First-principles data

With rev-vdW-DF2//r²SCAN+rVV10, we obtain for the etch step (*Si)SiCl3 + Cl2(g) → *SiCl + SiCl4(g) (Cl2 breaking the last Si-Si back bond; once the site has reacted with 2 HCl) on H-terminated Si(100)-(2×1), one H per dimer atom (periodic surface cell, 1.18 nm² in area) (remark: not checked against measurements) a reactant adsorption energy before reaction (negative means binding) of -0.27 eV and a reaction energy from the separated reactants to the separated products, at the best site found of -3.08 eV. Calculations on the etch step (*O)2SiF2 + CH3F(g) → (*O)SiF3 + *OCH3 (CH3F breaking the Si-O back bond) on α-quartz SiO2(0001) with 9.7 geminal silanols per nm² (1.44 nm² cell) with HSE06-D3(BJ)//r²SCAN+rVV10 with a CCSD(T) cluster correction (remark: not checked against measurements) yield an E_ads of the reactant (negative if bound) of -0.41 eV and a ΔE (separated reactants → product) of 1.54 eV.